First-principles data

Calculations on the ligand-exchange equilibrium [Hf(OH)$_4$(H$_2$O)$_2$] + NH$_3$ ⇌ [Hf(NH$_3$)(OH)$_4$(H$_2$O)] + H$_2$O in water with DLPNO-CCSD(T)/CBS//B3LYP-D4 plus ωB97M-V/SMD solvation with no outer waters (remark: not checked against measurements, and ωB97M-V/SMD's mean absolute error on binding constants is 8.1 log units) yield a log K at 25 °C of 2.9.
With rev-vdW-DF2, we obtain for Al(CH$_3$CH(CH$_2$)CH$_3$)2Cl adsorbed on the Al-terminated RuAl(100) surface an Al–Cl bond length in the adsorbate of 2.38 Å.
With harmonic transition-state theory on optB88-vdW//rev-vdW-DF2, we obtain for COOH(ads) → CO$_2$(ads) + H(ads) on Si-terminated NbSi$_2$(10$\bar{1}$2) (remark: the same calculation in rev-vdW-DF2 missed its lab check on barriers) a base-10 logarithm of the forward reaction rate constant in s⁻¹ at 200 °C of 6.8, a base-10 logarithm of the forward reaction rate constant in s⁻¹ at 300 °C of 7.9 and a base-10 logarithm of the forward reaction rate constant in s⁻¹ at 400 °C of 8.7.
Calculations on the face-centred cubic Ir(111) contact with a 2-atomic-layer hexagonal close-packed Ru(0001) interlayer (aligned leads, parallel close-packed directions, layers given bottom to top and strained no more than 0.4%) with r²SCAN + Landauer transport (remark: this method missed its lab check on sharp joins of pure metals; an idealized interface) yield an AR of 0.298 fΩ m², an average reflection probability R of 36.1 % and an area-normalized Landauer conductance of 1.214 ×10¹⁵ S/m².
With r²SCAN+rVV10, we obtain for planar-constrained hexagonal h-Al$_{0.67}$Sc$_{0.33}$N with 8.33% of the cations replaced by Gd (fully relaxed, single Al$_{28}$Sc$_{16}$Gd$_4$N$_{48}$ SQS) a mean Bader net atomic charge on aluminum of 2.50 e, a mean Bader net atomic charge on scandium of 1.88 e, a mean Bader net atomic charge on gadolinium of 1.84 e and a mean Bader net atomic charge on nitrogen of -2.24 e.
With HSE06 ΔSCF on r²SCAN geometries, we obtain for an O atom (neighbours Ga at 1.93 Å (which has 4 O), Ga at 1.97 Å (5 O), Zn at 2.04 Å (5 O), Zn at 2.04 Å (4 O); 2.94 Å from the defect) at an O vacancy holding one H (charge +1; as H on metal; the missing O was bonded to 2 Ga and 2 Zn; nearest metals Zn at 1.8 Å, Zn at 2.0 Å, Ga at 2.5 Å, Zn at 3.0 Å and Ga at 3.0 Å) in a-GaZnO (Ga:Zn = 1:1) (remark: not checked against measurements; a learned potential made the glass; without the cell's charged background, about 0.2 eV higher per unit of positive charge) an O 1s core-level binding energy shift relative to the O average in the defect-free film of 0.33 eV.
With PBEsol ΔSCF on r²SCAN+rVV10 geometries, we obtain for an O atom (in CO2; bonded to C, and to In of the surface) of reacted CO2 (turned into CHO3 (with OH from the slab, on In and Zn)) on am-InGaZnO$_4$ with a surface OH concentration of 6.9 per nm² (adsorbed at an areal density of 0.86/nm²) (remark: not checked against measurements; one small patch, and a learned potential made the glass; the surface is metastable, as it has a lower form; other products may be lower) a ΔBE(O 1s) vs. O bonded to C in CO$_2$(g) of -4.48 eV.
Calculations on β-Si$_3$N$_4$(0001) with 6.0 × 10¹⁴ F/cm² and 6.0 × 10¹⁴ NH/cm², after taking up 5.3 × 10¹⁴ HF/cm² (1.50 nm² supercell) with r²SCAN+rVV10 (remark: a rebuilt layer, which a real surface needn't reach) yield a ⟨q$_{Bader}$⟩, added H, CN_N = 1 of 0.46 e and a mean H-N bond distance for added H coordinated to 1 N of 1.035 Å.
With r²SCAN+rVV10, we obtain for the etch step (*Si)SiH(OH)2 + HCl(g) → *SiH + SiHCl(OH)2(g) (HCl breaking the last Si-Si back bond) on (111)-oriented silicon in which every top surface atom carries one H atom (cell area 1.15 nm²) (remark: not checked against measurements) an energy change on adsorption of the intact reactant (negative if bound) of -0.30 eV, an overall reaction energy (isolated reactants to isolated products) of -0.87 eV, a reaction energy from separated reactants to adsorbed products of -1.11 eV and a desorption energy of the gas-phase product of 0.24 eV.
With r2SCAN, we obtain for As replacing O in sapphire (Al$_2$O$_3$) (relaxed off-site As, interstitial–vacancy-like configuration, defect charge +5) an on-site IFC of As (softest axis) of 6.5 eV/Å², an As self-force constant in the principal direction of intermediate stiffness of 34.8 eV/Å² and an on-site IFC of As (stiffest axis) of 37.6 eV/Å².
Calculations on N2 adsorbed on Si-terminated CoSi2(111) with rev-vdW-DF2 (remark: this method missed its lab check on binding energies) yield a Gibbs adsorption energy within the harmonic approximation at 200 °C and 10 Pa of 0.77 eV, a Gibbs adsorption energy within the harmonic approximation at 300 °C and 10 Pa of 0.93 eV and a Gibbs adsorption energy within the harmonic approximation at 400 °C and 10 Pa of 1.10 eV.
With r2SCAN, we obtain for the MgO (B1) Σ3(11$\bar{1}$)/($\bar{1}$$\bar{1}$5)[1$\bar{1}$0] ATGB a minimum Mg-Mg separation of 2.73 Å, a shortest Mg···O contact of 1.89 Å and a minimum O-O separation of 2.77 Å.
With HSE06 on r²SCAN+rVV10 geometries, we obtain for wurtzite Ga0.75Sc0.25N with La on 2.08% of the cation sites (stress-free, one quasi-random Ga35Sc12LaN48 cell, uniform polarization reversal through the layered hexagonal structure) a theoretical band gap (at the transition state) of 2.64 eV.
With HSE06 on r²SCAN geometries, we obtain for an O atom (bonded to 3 Ga; 2.67 Å from the defect) at an O vacancy holding one H (charge +1; as H on metal; the missing O was bonded to 3 Ga; nearest metals Ga at 2.0 Å, Ga at 2.2 Å, Ga at 2.7 Å, Ga at 3.0 Å and Ga at 3.3 Å) in a-InGaO (In:Ga = 1:5) (remark: such values missed their lab check; a learned potential made the glass; includes a lasting rearrangement of the glass) a ¹⁷O QCC (C_Q) of 5.08 MHz.
Calculations on the ligand-exchange pathway from RhCl(CO)$_2$ + SiH(CH$_3$)$_3$ to RhH(CO)$_2$ + SiCl(CH$_3$)$_3$ in the gas phase with PW6B95-D3(BJ)//ωB97X-D3(BJ) (remark: not checked against measurements) yield a ΔH$_{rxn}$ at 298 K of -29.8 kJ/mol.
With rev-vdW-DF2, we obtain for vanadium on Hf's site beside a vacancy of S in free-standing monolayer 1T-HfS2 (remark: a lower bound, as the guest's own compounds aren't counted; not checked against measurements) a formation energy of the neutral defect under Hf-rich conditions, with μ_V referenced to bcc V of 2.52 eV and a formation energy of the neutral defect under S-rich conditions, with μ_V referenced to bcc V of 0.16 eV.